First-principles data

Measurements on TeO2 (α (paratellurite), P41212) at ambient pressure find a density of 6 g/cm³ (single crystal). TeO2 (#43) (P = 5 GPa) was studied in HSE, where its unit-cell edge length a equals 7.834 Å, its b lattice parameter equals 10.26 Å, its lattice parameter c equals 4.281 Å, its density equals 6.159 g/cm3, its average nearest-neighbor distance equals 1.876 Å and its minimum distance from O to its nearest neighbors equals 1.876 Å.
In experiments on ZrB2 (P6/mmm), a = 3.169, c = 3.53 Å (hexagonal) and the density is 6.09 g/cm³ (AlB2 type, X-ray density). Within r²SCAN, AlB2-type ZrB2 is found to have a unit-cell edge length a of 3.167 Å, a lattice parameter c of 3.552 Å, a density of 6.073 g/cm3, an average nearest-neighbor distance of 2.069 Å, a minimum distance from B to its nearest neighbors of 1.828 Å and a longest B–neighbour distance in the first coordination sphere of 1.828 Å.